Calculated properties

| Compound | Symmetry | Method | Formation enthalpy [eV atom⁻¹] |
|---|---|---|---|
| WTaS3Se | P3m1, no. 156 | HSE06+D3(BJ) | -1.04 |